Simulation summary

* Ag2PbCl4 (C2/m): r2SCAN mean distance from the Cl site to its first shell of neighbours 2.692 Å
* Cl4Cs2O2Os (C2/m, monoclinic): r2SCAN mean distance from the Cl site to its first shell of neighbours 2.404 Å